Simulation summary

formula & symmetry & case & theory & result & measured \\
\hline
cubic strontium titanate & - & (001)-plane biaxial strain: +1% & GGA-PBEsol & lowest zone-center optical phonon frequency (negative if imaginary) -136.9 cm^-1; average high-frequency dielectric constant 6.383 & unstrained SrTiO3 (perovskite, Pm-3m): electronic permittivity 5.2 \\
ZrVN2 & P3m1, no. 156 & same cell size and shape as NbVN2 & PET-OMAD-S (machine-learned potential) & lowest zone-center optical phonon frequency (negative if imaginary) 79.59 cm^-1 & - \\
orthorhombic calcium chloride & Pnnm, no. 58 & (100)-plane biaxial strain: -1% & GGA-PBEsol & lowest zone-center optical phonon frequency (negative if imaginary) 17.51 cm^-1; average high-frequency dielectric constant 2.874; n_avg (long-wavelength limit, mean over directions) 1.695 & unstrained CaCl2 (Pnnm): refractive index 1.52 (at 589 nm, 298 K) \\
silicon (Si) & C2/m, no. 12 & +3.6% uniaxial deformation along [100] & GGA-PBEsol & lowest zone-center optical phonon frequency (negative if imaginary) 69.52 cm^-1 & - \\